shorted FeCAP made of (001)-oriented Pca21 Hf0.5Zr0.5O2 and W(110) electrodes, 8 cation planes thick, ordered alloy, bcc W strained to fit the film, abrupt single-domain model, polarization counted from cubic fluorite, with Sc in place of all the outermost cations and 1/2 O removed for each outermost cation at its top interface, polarized away from the top interface, at the interface that the polarization points toward / r²SCAN+rVV10 (remark: not checked against measurements) / areal density of contacts from the film's Hf to the electrode's W 15.1 per nm² / shortest length of contacts from the film's Hf to the electrode's W 2.87 Å / mean length of contacts from the film's Hf to the electrode's W 3.32 Å